{"compound": "β-N4Si3", "system": "N-on-Si antisite (N_Si), charge +2, spin 1/2, about Cs symmetry, nucleus: N with 3 N at 1.33 to 1.35 Å, part of the defect, 2.58 Å from the atom with the most spin", "method": "HSE06", "principal ¹⁴N hyperfine value (smallest in size) [MHz]": 0.26, "principal ¹⁴N hyperfine value (middle in size) [MHz]": -0.30, "principal ¹⁴N hyperfine value (largest in size) [MHz]": -0.42, "core-polarization part of the isotropic ¹⁴N hyperfine coupling [MHz]": -0.01}